First-principles data

[DFT-PBEsol] Ba2PtH6 in Cmce: unit-cell parameter a = 14.43 Å, b = 5.888 Å, c-axis length = 5.889 Å, density = 6.314 g/cm^3, average nearest-neighbor distance = 2.089 Å
[DFT-PBEsol] GeBiSbTe4 in R3m, biaxial ε∥ = -1%, (0001) plane: unit-cell parameter a = 4.227 Å, c-axis length = 40.06 Å, density = 7.345 g/cm^3, average nearest-neighbor distance = 2.983 Å, shortest Te nearest-neighbour distance = 2.871 Å, longest Te–neighbour distance in the first coordination sphere = 3.363 Å